Computed values

Compound	Space group	Theory	Volume per atom [A^3/atom]
GaInLi2Mg2O6	C2	DFT (PBEsol)	9.6
CInTaTi	P63mc	TM	15.0